Q: What does PET-OMat-S (machine-learned potential) give for filled skutterudite CaRu4Sb12?
A: The ΔEf is -0.26 eV per atom.

Q: What does MACE-MPA-0 (machine-learned potential) give for BaBiN3 (Pm-3m, no. 221)?
A: The ΔEf is 0.72 eV per atom.

Q: What does HSE06 hybrid DFT give for W2Si3C5 (Imm2, no. 44) (remark: doubtful: it includes the strain energy of another functional's geometry)?
A: The ΔEf is 0.40 eV per atom.

Task: estimate the SCAN result for Au3Si (Pm-3m, no. 221).
Answer: ΔEf 0.20 eV per atom

Q: What does DFT (PBEsol) give for NbSi6C3Ge4 (R3m)?
A: The ΔEf is 0.31 eV per atom.

Task: estimate the DFT (PBEsol) result for Cd3SeTe2 (I4/mmm, no. 139).
Answer: ΔEf -0.31 eV per atom

Task: estimate the SevenNet-0 (machine-learned potential) result for InTlF6 (R-3, no. 148).
Answer: ΔEf -2.12 eV per atom

Q: What does r2SCAN meta-GGA give for Ti5CuNi2 (P4/mmm, no. 123)?
A: The ΔEf is -0.12 eV per atom.

Task: estimate the HSE06 hybrid DFT result for Y2TiIrSi2 (P-4m2, no. 115) (remark: doubtful: it includes the strain energy of another functional's geometry).
Answer: ΔEf -1.00 eV per atom

Q: What does r2SCAN meta-GGA give for Mg2KAlTe4 (I-42m, no. 121)?
A: The ΔEf is -0.93 eV per atom.

Q: What does r2SCAN+SOC give for Pt5CdSi (P4/mmm, no. 123)?
A: The ΔEf is -0.44 eV per atom.

Task: estimate the DFT (PBEsol) result for In5AlP4Sb2 (Pmm2).
Answer: ΔEf -0.15 eV per atom